Computed values

With r2SCAN molecular dynamics, we obtain for the recoil ejection of HfF4 from the surface of amorphous HfO₂ with 6.7 OH per nm², then with OH replaced by F at 6.7 per nm² (kick along the outward normal to the group HfF4 as a whole with ligands that it shared with its neighbours, which has 2 Hf-O and 3 F-Hf bonds to the surface and whose Hf lies 1.90 Å below the highest atom, 1.19 nm² cell at 0 K) (remark: not checked against measurements; may be off, as the trajectory didn't conserve energy well; a learned potential made the glass) an outward kinetic energy left to the HfF4 once it has escaped (estimated after a recoil of 11.78 eV) of 0.03 eV.